Formula; Space group; Theory; Density of states within about 0.2 eV of the Fermi level [states/eV per atom]
Ti6NiAl; Pm-3; HSE06; 0.771